r²SCAN-L predicts that ZrNi2SiGe (space group P4/mmm) (2 + 2 superlattice) (remark: doubtful: it includes the strain energy of another functional's geometry) has an energy of formation of -0.6 eV per atom.